* Ru(0001) (clean surface), reaction HfCl4 → HfCl3* + Cl* at a full inhibitor layer of trimethylamine (bound by NMe3 → C3H8N* + ½ H2; 3.2 per nm²), lateral cell area: 1.57 nm²: rev-vdW-DF2//r2SCAN+rVV10 (remark: not checked against measurements; the inhibitors move aside, over an unknown barrier; the top may be a constrained point on the way into the layer) ETS − E(separated reactants) -0.21 eV, change in transition-state energy on inhibition, inhibited minus uninhibited, most favourable site on each surface 2.11 eV
* Si(111), with one H on each top Si atom, etch step (*Si)SiHCl2 + HF(g) + H2O(g) → *SiH + H2O(g) + SiHCl2F(g) (HF breaking the last Si-Si back bond, with H2O as the proton's relay), 1.15 nm² cell: HSE06-D3(BJ)//r2SCAN+rVV10 with a CCSD(T) cluster correction (remark: not checked against measurements) total binding energy of the two coadsorbed reactants relative to the free molecules and surface (negative if bound) -0.67 eV, reaction energy ΔEr (free reactants → free products) -1.02 eV, ΔE_rxn from isolated reactants to adsorbed products (before desorption) -1.49 eV, ΔE for desorbing both volatile reaction products 0.47 eV